First-principles data

Formula & Space group & Method & DOS within ~0.2 eV of EF [states/eV per atom] \\
\hline
FeB2 & R-3m & optB88-vdW & 0.577 \\
rhombohedral CuSnNS & No. 166 & r²SCAN & 0.257 \\